First-principles data

formula	symmetry	case	theory	remark	result
zinc-blende AlAs	F-43m	Na on Al's site	DD-RSH-CAM	-	most positive thermodynamically stable charge state 1 e; lowest thermodynamically stable charge state -2 e
1T-HfS<sub>2</sub>	P-3m1	substitutional Y on the Hf site	r2SCAN+rVV10 with HSE06 band edges	this method missed its lab check	most positive thermodynamically stable charge state 0.00 e; lowest thermodynamically stable charge state -1 e
As<sub>2</sub>Se<sub>3</sub>	C2/m	substitutional W on the As site, 4i lattice site, nearest-neighbour shell of 6 Se atoms, mean separation 2.68 Å	r2SCAN+rVV10 with HSE06 band edges	a further charge may be stable; this method missed its lab check	most positive thermodynamically stable charge state 3 e
B-Ta<sub>2</sub>O<sub>5</sub>	-	substitutional Pt on the Ta site	hybrid DFT (HSE06)	the carriers may be the host's own; a charge may not be stable; a further charge may be stable	most positive thermodynamically stable charge state 3 e
4H-SiC	-	substitutional Zn on the Si site, Wyckoff 2b site, 4-fold coordinated by C, mean neighbour distance 1.89 Å	r2SCAN with HSE06 band edges	a further charge may be stable	most positive thermodynamically stable charge state 0.00 e; lowest thermodynamically stable charge state -2 e
ferroelectric orthorhombic ZrO<sub>2</sub>	-	substitutional Sc on the Zr site	hybrid DFT (HSE06)	not checked against measurements	most positive thermodynamically stable charge state 1 e; lowest thermodynamically stable charge state -1 e
alpha-SnO	-	interstitial Na atom	hybrid DFT (HSE06)	a lower state may be missing; this method missed its lab check	most positive thermodynamically stable charge state 1 e; lowest thermodynamically stable charge state 0.00 e
AlSb	-	substitutional C on the Al site	r2SCAN+rVV10 with HSE06 band edges	this method missed its lab check	most positive thermodynamically stable charge state 1 e; lowest thermodynamically stable charge state -1 e